1. AuRbSe$_2$ in P4/mbm: LDA enthalpy of formation -0.57 eV atom⁻¹
2. ZrTiAgIn in P4mm: rSCAN (remark: doubtful: it includes the strain energy of another functional's geometry) enthalpy of formation -0.14 eV atom⁻¹
3. AgAlSeTe in Cc: LDA (remark: doubtful: it includes the strain energy of another functional's geometry) enthalpy of formation -0.39 eV atom⁻¹
4. Cs3Cd2Cl7 in I4/mmm: SevenNet-0 (machine-learned potential) enthalpy of formation -1.65 eV atom⁻¹
5. AsIn$_6$P$_2$Sb$_3$ in P3m1: r2SCAN+D3(BJ) (remark: doubtful: it includes the strain energy of another functional's geometry) enthalpy of formation -0.23 eV atom⁻¹
6. Ba2Zn4Bi3P in C222: r2SCAN enthalpy of formation -0.44 eV atom⁻¹
7. AsBa$_2$Ge$_2$PRh$_4$ in Amm2: BLYP (remark: doubtful: it includes the strain energy of another functional's geometry) enthalpy of formation -0.77 eV atom⁻¹
8. Au3Sn in Pmmn: MS-B86bl enthalpy of formation -0.09 eV atom⁻¹